Simulation summary

We ran PBEsol+D3(BJ) on a 2D sheet of ordered Sb2Se1.5Te0.75S0.75 (remark: doubtful: it includes the strain energy of another functional's geometry) and found that its enthalpy of mixing from the two-dimensional end members Sb4Se3Te3 and Sb4Se3S3 of the same structure type is 8.988 meV atom⁻¹.